DFT results

crystal & theory & remark & thermochemical threshold E$_{th}$(0 K) [eV] \\
\hline
the gas-phase dissociative ionization e⁻ + GeCl2(CO) → GeCl2⁺ + CO + 2 e⁻ & r2SCAN-D4//ωB97X-D3(BJ) & not checked against measurements & 10.13 \\